Simulation summary

| Formula | Symmetry | Theory | Starting DFT (r2SCAN) gap for G0W0 [eV] |
|---|---|---|---|
| Li2S2O7 | Pnma | derived from DFT (r2SCAN) | 6.57 |